Calculated properties

Q: What does revM06 give for antimony at the aluminum position in chalcopyrite CuAlS2 (space group I-42d, tetragonal) (on 1 of 8 sublattice sites)?
A: The calculated largest energy gap near the Fermi level is 3.255 eV and the calculated HOMO-LUMO energy gap ΔE_HL is 3.255 eV.
Experiment gives undoped CuAlS2 (chalcopyrite, I-42d) a band gap of 3.5 eV.

Q: What does HSE06 give for tellurium at the chlorine position (next to 1 Na and 1 Sc) in sodium scandium indium chloride (NaScIn2Cl6) (space group R3, rhombohedral) (on 1 of 18 sublattice sites) (remark: doubtful: the run may have ended in a false, metastable or unconverged electronic or spin state)?
A: The calculated largest energy gap near the Fermi level is 2.001 eV, the net μ_spin per cell is 0.000 Bohr magnetons and the largest on-site spin moment is 0.000 Bohr magnetons.

Q: What does mBJ give for germanium at the tin position in beryllium silver tin sulfide (BeAg2SnS4) (space group I-4, tetragonal) (on 1 of 4 sublattice sites)?
A: The calculated largest energy gap near the Fermi level is 1.928 eV and the calculated HOMO-LUMO energy gap ΔE_HL is 1.928 eV.

Task: estimate the LDA result for Ba2HfZrO6 (space group Fm-3m).
Answer: calculated largest energy gap near the Fermi level 3.259 eV and calculated HOMO-LUMO energy gap ΔE_HL 3.259 eV

Q: What does HSE06 give for nitrogen at the oxygen position in sodium oxide (NaO) (space group P6_3/mmc, hexagonal) (on 1 of 16 sublattice sites) (remark: doubtful: the run may have ended in a false, metastable or unconverged electronic or spin state)?
A: The calculated largest energy gap near the Fermi level is 1.128 eV and the calculated HOMO-LUMO energy gap ΔE_HL is 0.921 eV.

Q: What does MN12-SX give for P substituting for N (site 5 of 6) in Zn3Al2Zr3N8 (space group Cm) (1 in 16)?
A: The calculated largest energy gap near the Fermi level is 2.040 eV and the calculated HOMO-LUMO energy gap ΔE_HL is 2.040 eV.

Task: estimate the r2SCAN+rVV10 result for Nb substituting for Si in beta-Si3N4 (space group P63/m) (4.17% Nb).
Answer: calculated largest energy gap near the Fermi level 2.071 eV and calculated HOMO-LUMO energy gap ΔE_HL 0.930 eV
When undoped Si3N4 (amorphous) is measured, the band gap is 5.0 eV (298 K).

Task: estimate the HSE06 result for arsenic at the germanium position in GeSi3 (space group Pmm2, orthorhombic) (on 1 of 8 sublattice sites).
Answer: calculated largest energy gap near the Fermi level 0.608 eV and calculated HOMO-LUMO energy gap ΔE_HL 0.000 eV

Q: What does HSE06 give for a neutral S vacancy (next to 2 Al, 1 Cd and 1 Cu) in CuCdAlS3 (space group Cm) (36-atom cell)?
A: The calculated largest energy gap near the Fermi level is 1.465 eV and the calculated HOMO-LUMO energy gap ΔE_HL is 1.465 eV.

Task: estimate the HSE06+D3(BJ) result for silicon at the gallium position (site 4 of 7) in Ga7AlSe7S (space group P3m1, trigonal) (on 1 of 21 sublattice sites) (remark: doubtful: a missing or small moment may come from starting with too little spin, or none).
Answer: calculated largest energy gap near the Fermi level 1.400 eV and calculated HOMO-LUMO energy gap ΔE_HL 0.000 eV

Q: What does r2SCAN give for tin at the gallium position in GaAl2BAs4 (space group R3m, rhombohedral) (on 1 of 4 sublattice sites)?
A: The calculated largest energy gap near the Fermi level is 0.564 eV and the calculated HOMO-LUMO energy gap ΔE_HL is 0.000 eV.

Task: estimate the r2SCAN result for a neutral phosphorus-on-gallium antisite (site 1 of 4) in Ga8NP7 (space group R3, rhombohedral) (32-atom supercell).
Answer: calculated largest energy gap near the Fermi level 0.539 eV and calculated HOMO-LUMO energy gap ΔE_HL 0.539 eV

Task: estimate the r2SCAN result for a neutral platinum vacancy (site 2 of 3) in Ti5Pt5Ge3Si2 (space group Imm2, orthorhombic) (30-atom supercell).
Answer: calculated largest energy gap near the Fermi level 0.609 eV and calculated HOMO-LUMO energy gap ΔE_HL 0.609 eV

Q: What does PBE0 give for Al6C3N2 (space group R-3m, rhombohedral)?
A: The calculated largest energy gap near the Fermi level is 1.157 eV and the calculated HOMO-LUMO energy gap ΔE_HL is 1.157 eV.

Task: estimate the HSE06 result for a neutral gallium vacancy (site 1 of 3) in Ga3AlP3Sb (space group Pmm2, orthorhombic) (32-atom supercell) (remark: doubtful).
Answer: calculated largest energy gap near the Fermi level 0.522 eV

Task: estimate the HSE06 result for cesium telluride (CsTe) (space group Pbam, orthorhombic).
Answer: calculated largest energy gap near the Fermi level 1.811 eV and calculated HOMO-LUMO energy gap ΔE_HL 1.811 eV

Task: estimate the GFN1-xTB (tight binding) result for WMo2S3Se3 (space group P3m1) (remark: doubtful: it relaxed to a cell whose proportions differ from the given one's by over 8%).
Answer: calculated largest energy gap near the Fermi level 0.889 eV and calculated HOMO-LUMO energy gap ΔE_HL 0.889 eV

Q: What does MN15 give for magnesium mercury tin arsenide (MgHgSn2As4) (space group I-4, tetragonal)?
A: The calculated largest energy gap near the Fermi level is 1.323 eV and the calculated HOMO-LUMO energy gap ΔE_HL is 1.323 eV.

Q: What does PBEsol0 give for cesium chromium mercury bromide (Cs2CrHg2Br4) (space group I4/mmm, tetragonal)?
A: The calculated largest energy gap near the Fermi level is 2.536 eV, the calculated HOMO-LUMO energy gap ΔE_HL is 2.536 eV and the largest on-site spin moment is 3.636 Bohr magnetons.

Q: What does revPBE0 give for selenium at the oxygen position in α-quartz SiO2 (space group P3_221, trigonal) (on 1 of 18 sublattice sites)?
A: The calculated largest energy gap near the Fermi level is 6.446 eV and the calculated HOMO-LUMO energy gap ΔE_HL is 6.446 eV.
When undoped SiO2 (α-quartz, P3121) is measured, the band gap is 8.9 eV.

Task: estimate the HSE06+D3(BJ) result for Te substituting for Se (site 2 of 7) in Hf2Zr2SSe7 (space group P3m1) (1 in 28).
Answer: calculated largest energy gap near the Fermi level 0.985 eV and calculated HOMO-LUMO energy gap ΔE_HL 0.985 eV

Q: What does HSE06 give for Sc4CdZnO8 (space group F-43m)?
A: The calculated largest energy gap near the Fermi level is 4.800 eV and the calculated HOMO-LUMO energy gap ΔE_HL is 4.800 eV.

Q: What does HSE06 give for double perovskite Bi2MnNiO6 (space group P2_1/c, monoclinic)?
A: The calculated largest energy gap near the Fermi level is 1.958 eV, the calculated HOMO-LUMO energy gap ΔE_HL is 1.958 eV and the largest on-site spin moment is 2.858 Bohr magnetons.

Q: What does DD-RSH-CAM give for CsC2N2I3 (space group Pmmn, orthorhombic)?
A: The calculated largest energy gap near the Fermi level is 5.741 eV and the calculated HOMO-LUMO energy gap ΔE_HL is 5.741 eV.